Simulation summary

ZnSn7O8 [No. 38], Cu substitutional on Sn (site 2 of 5), 1 in 14 | HSE06+D3(BJ) | calculated largest eigenvalue gap in the neighborhood of the Fermi level 1.416 eV | calculated ε(lowest unoccupied) − ε(highest occupied) 1.416 eV | cell spin magnetic moment 1 μ_B | highest spin magnetic moment among all atomic sites 0.719 μ_B
InKTe2 [No. 140], neutral K-site vacancy, 32-atom cell | PBEsol | highest spin magnetic moment among all atomic sites 0.043 μ_B